Simulation summary

1. layered hexagonal (held flat) AlN with Mg on 16.7% of the cation sites and Zr on 16.7% of the cation sites, clamped to the wurtzite phase's (0001) plane at -2% biaxial strain, one quasi-random Al32Mg8Zr8N48 cell: r2SCAN+rVV10 effective coordination number of N 3.3, average bond length of N 1.848 Å